- CoZrSi(001) surface (space group Pnma), slab thickness = 10.6 Å: DFT-LDA density of states within about 0.2 eV of the Fermi level 0.883 states/eV per atom
- CuNi (space group C2/m): DFT (PBEsol) density of states within about 0.2 eV of the Fermi level 1.004 states/eV per atom, mean Fermi velocity 2.339 10⁵ m/s, spin polarisation near the Fermi level -29.46 %, largest spin moment on one atom 0.186 μB
- NbTi2Sb(110) surface (space group P4/mmm), slab thickness = 9.7 Å: r2SCAN+SOC density of states within about 0.2 eV of the Fermi level 0.881 states/eV per atom
- BiZr2Sc(001) surface (space group Cmcm), slab thickness = 6.4 Å: DFT (r2SCAN) density of states within about 0.2 eV of the Fermi level 0.976 states/eV per atom
- CuAgLa2, thin film exposing the (110) face, thickness of about 8 Å, with substitution of the outermost Ag by Li: optB88-vdW density of states within about 0.2 eV of the Fermi level 1.169 states/eV per atom
- Ag5Ga4 (space group I4/mmm), (110) surface, 7.0 Å film: DFT (PBEsol) density of states within about 0.2 eV of the Fermi level 0.335 states/eV per atom
- InAg2Zr(110) surface (space group Fm-3m), slab thickness = 9.5 Å: DFT (r2SCAN) density of states within about 0.2 eV of the Fermi level 0.631 states/eV per atom
- V2TiN(100) surface (space group P4/nmm), slab thickness = 9.0 Å: DFT (PBEsol) density of states within about 0.2 eV of the Fermi level 0.954 states/eV per atom
- GaCuZr(110) surface (space group F-43m), slab thickness = 6.3 Å: r2SCAN+rVV10 density of states within about 0.2 eV of the Fermi level 0.760 states/eV per atom
- NbTiSb(100) surface (space group I4mm), slab thickness = 3.5 Å: DFT (r2SCAN) density of states within about 0.2 eV of the Fermi level 0.834 states/eV per atom
- PtRh4Ti5(110) surface (space group P4/mmm), slab thickness = 8.2 Å: r2SCAN+D3(BJ) density of states within about 0.2 eV of the Fermi level 0.998 states/eV per atom
- MoWTa2P4(11-20) surface (space group P-6m2), slab thickness = 8.1 Å: DFT-LDA density of states within about 0.2 eV of the Fermi level 0.849 states/eV per atom
- In3AuTi4(110) surface (space group P4/mmm), slab thickness = 8.3 Å: HISS density of states within about 0.2 eV of the Fermi level 0.612 states/eV per atom
- GaCoIrSc(110) surface (space group F-43m), slab thickness = 10.7 Å: BEEF-vdW density of states within about 0.2 eV of the Fermi level 0.532 states/eV per atom, largest spin moment on one atom 0.513 μB
- Hf3Zr2Ti2N7 (space group C2/m), (100) surface, 9.8 Å film: DFT-LDA density of states within about 0.2 eV of the Fermi level 0.398 states/eV per atom
- W3TaSi8(001) surface (space group C2/m), slab thickness = 11.9 Å: DFT (PBEsol) density of states within about 0.2 eV of the Fermi level 0.456 states/eV per atom
- NbTaTi3(110) surface (space group C2/m), slab thickness = 12.8 Å: r2SCAN+D3(BJ)-ATM density of states within about 0.2 eV of the Fermi level 1.452 states/eV per atom
- Al4Cu3Ag2Ti (space group Cm): WC density of states within about 0.2 eV of the Fermi level 0.524 states/eV per atom
- Ni2Y3Si2(010) surface (space group Immm), slab thickness = 4.1 Å: optPBE-vdW density of states within about 0.2 eV of the Fermi level 1.006 states/eV per atom
- Sn2Sc6N(111) surface (space group Fm-3m), slab thickness = 5.1 Å: DFT (r2SCAN) density of states within about 0.2 eV of the Fermi level 1.141 states/eV per atom
- Fe2Co2Ge (space group R-3m): r2SCAN+rVV10 density of states within about 0.2 eV of the Fermi level 0.474 states/eV per atom, spin polarisation near the Fermi level -27.92 %, largest spin moment on one atom 2.877 μB
- BiAgMg(110) surface (space group F-43m), slab thickness = 11.7 Å: MVS density of states within about 0.2 eV of the Fermi level 0.098 states/eV per atom
- AuTi4C2Sb(11-20) surface (space group P-6m2), slab thickness = 7.8 Å: MVS density of states within about 0.2 eV of the Fermi level 0.566 states/eV per atom
- NiRu(11-20) surface (space group P3m1), slab thickness = 5.3 Å: DFT (PBEsol) density of states within about 0.2 eV of the Fermi level 1.700 states/eV per atom, spin polarisation near the Fermi level -15.25 %, largest spin moment on one atom 0.620 μB
- Ti3TaCoAl5 (space group P4mm): DFT (PBEsol) density of states within about 0.2 eV of the Fermi level 0.714 states/eV per atom, shear modulus (Hill average) 84.66 GPa, Young's modulus (Hill average) 211.2 GPa, elastic constant C11 264.8 GPa, elastic constant C12 62.88 GPa, elastic constant C13 98.53 GPa
- Mn5Si(10-10) surface (space group P-62m), slab thickness = 3.7 Å: DFT (PBEsol) (remark: doubtful) density of states within about 0.2 eV of the Fermi level 1.080 states/eV per atom, spin polarisation near the Fermi level -14.91 %, largest spin moment on one atom 3.063 μB
- SnTa(001) surface (space group P2_13), slab thickness = 5.4 Å: HSE03 density of states within about 0.2 eV of the Fermi level 0.569 states/eV per atom
- Sn3Pd2(0001) surface (space group P6_3/mmc), slab thickness = 6.5 Å: WC density of states within about 0.2 eV of the Fermi level 0.513 states/eV per atom
- CaAuAs, (11-20) film, about 11 Å thick (on the ordered crystal's own axes), with Bi for the outermost As: DFT (PBEsol) density of states within about 0.2 eV of the Fermi level 0.292 states/eV per atom
- AlCo2W(110) surface (space group P4/mmm), slab thickness = 5.7 Å: DFT-LDA density of states within about 0.2 eV of the Fermi level 0.925 states/eV per atom
- Ca5Ag (space group P4/mmm), (110) surface, 8.0 Å film: r2SCAN+SOC density of states within about 0.2 eV of the Fermi level 1.050 states/eV per atom
- SrIr2CuGa4 (space group R-3m), (11-20) surface, 8.5 Å film: DFT (r2SCAN) (remark: doubtful) density of states within about 0.2 eV of the Fermi level 0.358 states/eV per atom